Simulation summary

Calculations on Al-doped tetragonal (P42/nmc) ZrO2 with Al on 12.5% of cation sites and compensating vacancies on 3.12% of O sites (polar-phase (001) in-plane lattice, ε_∥ = +2%, this phase in its lowest-energy epitaxial orientation, single quasirandom Zr28Al4O62 supercell) with HSE06 on r2SCAN+rVV10 geometries (remark: the same calculation in r2SCAN+rVV10 missed its lab check; the tetragonal cell is distorted, and is tetragonal only on average) yield an energy difference ΔE w.r.t. the monoclinic (m) film of 48.7 meV per formula unit.